DFT results

La4CuHg3 (P4/mmm, tetragonal) was studied in DFT (r2SCAN), where its ΔHf equals -0.46 eV/atom. Within r2SCAN+rVV10, RbAlSi (P4/nmm, tetragonal) is found to have a ΔHf of -0.13 eV/atom. MgAu2Ga (Fm-3m, cubic) was studied in DFT (PBE), where its ΔHf equals -0.39 eV/atom. SiS2OF6 (P1, triclinic) was studied in r2SCAN+rVV10, where its ΔHf equals -2.20 eV/atom. Fe2CoB (I-4, tetragonal) was studied in DFT (r2SCAN), where its ΔHf equals -0.14 eV/atom. Within r2SCAN+U, KFeBr3 (Pnma, orthorhombic) is found to have a ΔHf of -1.32 eV/atom. Within DFT (r2SCAN), Ti6Al2CO (P4/mbm, tetragonal) is found to have a ΔHf of -0.99 eV/atom. Within r2SCANh, NaYCl4 (P2/c, monoclinic) is found to have a ΔHf of -2.48 eV/atom. HfMnSi (Pnma, orthorhombic) was studied in DFT (r2SCAN), where its ΔHf equals -0.72 eV/atom. Cr2VSe4 (P2/m, monoclinic) was studied in DFT (r2SCAN), where its ΔHf equals -0.88 eV/atom. Within r2SCAN+U, Tl2VF6 (I4/mmm, tetragonal) is found to have a ΔHf of -2.62 eV/atom. Experimentally, Rb2SiF6 (Fm-3m) has a formation enthalpy of -678.4 kcal/mol, or -3.269 eV/atom (298 K). Rb2SiF6 (Fm-3m, cubic) was studied in DFT (r2SCAN), where its ΔHf equals -3.42 eV/atom. CaFeSbI7 (P-1, triclinic) was studied in r2SCAN+rVV10, where its ΔHf equals -0.74 eV/atom. Within hybrid DFT (HSE06), Na2BaAs2 (I4/mmm) is found to have a ΔHf of -0.76 eV/atom. Within r2SCANh, Ca3Lu2Ge3O12 garnet is found to have a ΔHf of -2.94 eV/atom. Within DFT (r2SCAN), RbGeH3 (R3m, rhombohedral) is found to have a ΔHf of -0.16 eV/atom. Within r2SCAN+rVV10, Cs2BiIO6 (Fm-3m, cubic) is found to have a ΔHf of -1.14 eV/atom. SmErCl6 (P-6, hexagonal) was studied in DFT (r2SCAN), where its ΔHf equals -2.61 eV/atom. Co4Sb2O7 (P3m1) was studied in r2SCAN+U, where its ΔHf equals -1.26 eV/atom. Li3GdF6 (P4/nmm, tetragonal) was studied in r2SCAN+rVV10, where its ΔHf equals -3.63 eV/atom. Within DFT (r2SCAN), Tl2Pb(SeO4)2 (R-3m, rhombohedral) is found to have a ΔHf of -0.98 eV/atom. Within DFT (r2SCAN), Li2TlCuO3 (P3m1) is found to have a ΔHf of -1.19 eV/atom. Measurements on AgBi3S5 (C2/m) find a formation enthalpy of -0.3724 eV/atom (298 K, EMF). AgBi3S5 (C2/m) was studied in r2SCAN+D4, where its ΔHf equals -0.40 eV/atom. PaOBrF2 (Pnma, orthorhombic) was studied in r2SCAN+rVV10, where its ΔHf equals -3.42 eV/atom. Rb2VRu3As4 (P4_2/mcm, tetragonal) was studied in r2SCAN+rVV10, where its ΔHf equals -0.46 eV/atom. BiHf2NbO8 (P1, triclinic) was studied in DFT (r2SCAN), where its ΔHf equals -3.00 eV/atom. PaPtGa (P-62m, hexagonal) was studied in DFT (r2SCAN), where its ΔHf equals -0.92 eV/atom. Within DFT (r2SCAN), LiCoFe4O8 (R3m, rhombohedral) is found to have a ΔHf of -1.45 eV/atom. RbScI3 (P63/mmc) was studied in r2SCAN+rVV10, where its ΔHf equals -1.47 eV/atom. Within DFT (r2SCAN), La2MgPd2 (P4/mbm) is found to have a ΔHf of -0.74 eV/atom. LaMnAl (P4/nmm, tetragonal) was studied in DFT (r2SCAN), where its ΔHf equals -0.28 eV/atom. Within DFT (r2SCAN), ReMnB (Fmmm, orthorhombic) is found to have a ΔHf of -0.32 eV/atom.